crystal, system, method, remark, energy to desorb the gaseous product [eV]
α-cristobalite SiO2(101) with 4.9 single silanols per nm², "etch step (*O)3Si(OH) + HF(g) + NH3(g) → (*O)2SiF(OH) + *OH + NH3(g) (HF breaking the Si-O back bond, with NH3 as the proton's relay), 1.63 nm² cell", HSE06-D3(BJ)//r²SCAN+rVV10, not checked against measurements; a better way to the gas may need less; the product is barely a minimum, 0.60